N$_2$Rb (I4/mmm, No. 139), (100) in-plane biaxial strain of +1.5%, no out-of-plane cell relaxation
functional: r²SCAN
remark: without LO-TO splitting
top zone-centre optical mode: 1995 1/cm